Sn3GeTe4 (R3m) by DFT (LDA) -> energy of mixing from GeTe and SnTe in the R3m structure 17.63 meV/atom, highest zone-centre vibration of the computed cell 120.3 cm⁻¹